compound & symmetry & functional & bandgap calculated with spin–orbit coupling (SOC) [eV] \\
\hline
SrMg4Pt2 & P42/mnm & r²SCAN & 0.00 \\
PaCo2Ni & P4/mmm & r²SCAN & 0.00 \\
Hf3ZrPd12 & P4/mmm & r²SCAN & 0.00 \\
SnSb2Te3 & P-3m1 & r²SCAN+rVV10 & 0.00 \\
Sc2NiAu3 & P4mm & r²SCAN & 0.00 \\
K2BaHgBi2 & Pmc21 & HSE06 & 0.00 \\
La2NpZrN4 & P2/m & r²SCAN & 0.00 \\
Y2Sc3Pt2 & C2/m & r²SCAN & 0.00 \\
Y6Pt13Ga4 & Im-3m & r²SCAN & 0.00 \\
Au6InSb & I4/mmm & HSE06 & 0.00 \\
La2IrPt3Al4 & P-4m2 & r²SCAN & 0.00 \\
MnPd7Sb2As2 & I4/mmm & r²SCAN & 0.00 \\